| compound | space group | system | method | remark | result |
|---|---|---|---|---|---|
| PdFeCl4 | I-4 | - | HSE | - | maximum site-projected spin moment 3.556 μ_B |
| Hf5S7Se3 | - | Br substituting for S (site 6 of 7) in a sheet, 1 in 14 | HSE | doubtful | work function Φ 4.72 eV |
| Cd2STe | Pmc21 | (010) surface, 7.5 Å film | GGA-PBEsol | - | E<sub>vac</sub> − E<sub>VBM</sub> 5.16 eV |
| Cu3Fe4DyO12 | #204 | - | SCAN+rVV10 | - | density of states within about 0.4 eV of the Fermi energy 0.491 states/eV per atom; spin polarization near E<sub>F</sub> -48.88 %; maximum site-projected spin moment 4.902 μ_B |
| Sc5CoGa4 | P4/mmm | - | SevenNet-l3i5 (machine-learned potential) | without LO-TO splitting | top zone-centre optical mode 242 cm-1 |
| La<sub>2</sub>NiTiO<sub>6</sub> (lanthanum nickel titanium oxide) | No. 148 | (11-20) surface plane, 8.3 Å slab | PET-OMat-S (machine-learned potential) | not the ground state | surface energy σ 0.91 J m-2 |
| NbPdGe (niobium palladium germanide) | No. 189 | neutral Pd-on-Ge antisite (next to 3 Nb and 6 Pd), 27-atom supercell | HSE | - | density of states within about 0.4 eV of the Fermi energy 0.468 states/eV per atom |
| Hf2V2SiGe | Cmcm | - | LDA | - | density of states within about 0.4 eV of the Fermi energy 0.601 states/eV per atom |
| intermetallic PtCu<sub>5</sub> | No. 8 | - | HSE | - | density of states within about 0.4 eV of the Fermi energy 0.267 states/eV per atom |
| intermetallic FeRu<sub>3</sub>Al<sub>12</sub> | No. 38 | - | SevenNet-0 (machine-learned potential) | - | heat of formation -0.48 eV/atom |
| Rb3As2 | C2/c | - | r²SCAN | - | average volume per atom 37.0 A^3/atom |
| Ti<sub>4</sub>O<sub>5</sub> (titanium oxide) | No. 87 | C-for-O substitution (5-fold site), with 20% carbon | WC | - | density of states within about 0.4 eV of the Fermi energy 0.347 states/eV per atom |
| MgZn7S5Se3 | Cm | Te substituting for S (site 3 of 5), 1 in 10 | r2SCAN+D3(BJ)-ATM | - | substitutional energy 1.28 eV |
| RuO<sub>3</sub> (ruthenium oxide) | No. 182 | (11-20) surface plane, 4.7 Å slab | r²SCAN | - | work function Φ 6.68 eV |
| Sn<sub>3</sub>P<sub>4</sub> (tin phosphide) | No. 166 | - | r²SCAN | - | cell length a 4.100 Å; lattice constant c 35.08 Å; density 4.683 g/cm3; mean distance to the closest neighbouring atom 2.375 Å; shortest interatomic distance 2.153 Å |
| Hf2 S4 Se3 Te1 V2 | - | atomically thin sheet | GGA-PBEsol | doubtful | work function Φ 5.26 eV |
| InGa2AlO6 | C2/c | (001) surface, 10.4 Å film | r2SCAN+rVV10 | doubtful: it includes the strain energy of another functional's geometry | surface energy σ 1.70 J m-2 |
| CoRuP2 | P21/m | - | HSE | - | density of states within about 0.4 eV of the Fermi energy 0.181 states/eV per atom |
| IrPdGe2 | Pmn21 | - | SevenNet-l3i5 (machine-learned potential) | - | modulus of rigidity (Hill average) 31.43 GPa; Young's modulus (Voigt–Reuss–Hill average) 87.69 GPa; Poisson's ratio (Voigt–Reuss–Hill average) 0.395; longitudinal sound velocity v<sub>l</sub> (polycrystalline) 3.987 km s⁻¹; v<sub>t</sub> (polycrystal) 1.662 km s⁻¹; Debye temperature (elastic) 221.3 K |
| Hf<sub>5</sub>TiN<sub>6</sub> (hafnium titanium nitride) | No. 155 | neutral B interstitial, 48-atom supercell, referenced to the pure elements | rev-vdW-DF2 | doubtful: it includes the strain energy of another functional's geometry | formation enthalpy 4.30 eV |
| L12 Pt3Sn | Pm-3m | Ga substituting for Sn, 1 in 8 | SG4 | - | density of states within about 0.4 eV of the Fermi energy 0.378 states/eV per atom |
| La3IrO7 | Cmcm | - | GGA-PBEsol | - | density of states within about 0.4 eV of the Fermi energy 0.404 states/eV per atom; spin polarization near E<sub>F</sub> -36.93 %; maximum site-projected spin moment 0.837 μ_B |
| Ca<sub>2</sub>Pd<sub>3</sub>Sb (calcium palladium antimonide) | No. 194 | (10-10) surface plane, 9.7 Å slab | LDA | - | calculated energy band gap 0.00 eV |
| intermetallic BaMgIn<sub>2</sub>Ga<sub>2</sub> | No. 164 | - | optB86b-vdW | doubtful: it includes the strain energy of another functional's geometry | energy relative to the composition-weighted average of BaMgGa<sub>4</sub> and BaMgIn<sub>4</sub> in their P6/mmm forms 21.59 meV per atom |
| (10-10) Hf<sub>2</sub>TlC MAX phase surface | - | 5.7 Å slab | PET-OMAD-S (machine-learned potential) | - | surface energy σ 2.07 J m-2 |
| rock-salt HfN | No. 225 | Cd-for-Hf substitution, with 6.25% cadmium | GGA-PBEsol | - | density of states within about 0.4 eV of the Fermi energy 0.284 states/eV per atom |
| intermetallic Pt<sub>3</sub>Cu<sub>4</sub> | No. 160 | - | PET-OMat-S (machine-learned potential) | - | frequency of the lowest Γ-point optical mode (negative values denote imaginary frequencies) 34.08 cm-1 |
| (110) intermetallic MgZrNi<sub>2</sub>Bi<sub>2</sub> surface | No. 122 | 4.4 Å slab | r2SCAN+rVV10 | - | E<sub>vac</sub> − E<sub>CBM</sub> 3.66 eV |
| ScAgTe<sub>2</sub> (scandium silver telluride) | No. 113 | (101) surface plane, 15.1 Å slab | r²SCAN | - | calculated energy band gap 0.91 eV |
| MgRu<sub>2</sub>Ge<sub>2</sub> (magnesium ruthenium germanide) | No. 127 | - | HSE | - | density of states within about 0.4 eV of the Fermi energy 0.285 states/eV per atom |
| Y4Zn3Sn | R-3m | (10-10) surface, 4.4 Å film | r²SCAN | - | mean distance to the closest neighbouring atom 2.959 Å; slab thickness d between the centres of the outermost atoms 3.000 Å; shortest interatomic distance 2.888 Å |
| VIr3 | Pm-3m | Au substituting for V, 1 in 8 | HISS | - | density of states within about 0.4 eV of the Fermi energy 0.394 states/eV per atom |